monoclinic zirconium dioxide (space group P2₁/c, No. 14), Sr_Zr-Cl_O pair, charge -2, spin 1/2, on the O site with 3 Zr at a mean 2.09 Å, about C1 symmetry, nucleus: Sr with 6 O at 2.28 to 2.52 Å and 1 Cl at 2.74 Å, part of the defect, 3.64 Å from the atom with the most spin; HSE06 hybrid DFT (remark: the isotropic part lacks core polarization); principal ⁸⁷Sr hyperfine value (smallest in size): 0.16 MHz; principal ⁸⁷Sr hyperfine value (middle in size): 0.35 MHz; principal ⁸⁷Sr hyperfine value (largest in size): 0.43 MHz